{"compound": "orthorhombic cobalt ditelluride", "system": "(010)-oriented surface, 15.7 Å thick layer", "method": "GGA-PBEsol", "remark": "doubtful: it includes the strain energy of another functional's geometry", "surface energy γ [J m-2]": 0.5}
{"compound": "monoclinic PtNiGe₂", "space_group": "No. 14", "system": "(010)-oriented surface, 14.8 Å thick layer", "method": "r²SCAN", "remark": "doubtful: it includes the strain energy of another functional's geometry", "surface energy γ [J m-2]": 1.2}
{"compound": "trigonal PtCuSn₂", "space_group": "No. 164", "system": "(10-10)-oriented surface, 7.0 Å thick layer", "method": "RPBE", "remark": "doubtful: it includes the strain energy of another functional's geometry", "surface energy γ [J m-2]": 0.8}
{"compound": "zinc-blende aluminum monophosphide", "space_group": "No. 216", "system": "(110)-oriented surface, 7.8 Å thick layer", "method": "GGA-PBEsol", "remark": "doubtful: it includes the strain energy of another functional's geometry", "surface energy γ [J m-2]": 1.0}
{"compound": "tetragonal TiWRuCu", "space_group": "No. 99", "system": "(110)-oriented surface, 6.6 Å thick layer", "method": "AM05", "remark": "doubtful: it includes the strain energy of another functional's geometry", "surface energy γ [J m-2]": 2.7}
{"compound": "NaLaCd4P4", "space_group": "P2/m", "system": "(100) surface, 14.0 Å film", "method": "LDA", "remark": "doubtful: it includes the strain energy of another functional's geometry", "surface energy γ [J m-2]": 0.6}
{"compound": "trigonal PdTeSe", "space_group": "No. 156", "system": "(11-20)-oriented surface, 5.8 Å thick layer", "method": "GGA-PBE", "remark": "doubtful: it includes the strain energy of another functional's geometry", "surface energy γ [J m-2]": 0.6}
{"compound": "tetragonal ordered Hf₀.₅Zr₀.₅O₂", "space_group": "No. 113", "system": "(001)-oriented surface, 19.3 Å thick layer", "method": "r²SCAN", "surface energy γ [J m-2]": 1.9}
{"compound": "In2Al3As5", "space_group": "I-4m2", "system": "(100) surface, 8.3 Å film", "method": "GGA-PBEsol", "surface energy γ [J m-2]": 0.7}
{"compound": "trigonal Cd₂MgS₃", "space_group": "No. 156", "system": "(11-20)-oriented surface, 6.1 Å thick layer", "method": "optB86b-vdW", "remark": "doubtful: it includes the strain energy of another functional's geometry", "surface energy γ [J m-2]": 0.6}
{"compound": "rhombohedral ordered ZnS₀.₅Se₀.₅", "space_group": "No. 160", "system": "(11-20)-oriented surface, 5.8 Å thick layer", "method": "GGA-PBE", "remark": "doubtful: it includes the strain energy of another functional's geometry", "surface energy γ [J m-2]": 0.4}
{"compound": "FeB-type TiSi", "space_group": "Pnma", "system": "(010) surface, 11.0 Å film", "method": "WC", "remark": "doubtful: it includes the strain energy of another functional's geometry", "surface energy γ [J m-2]": 2.1}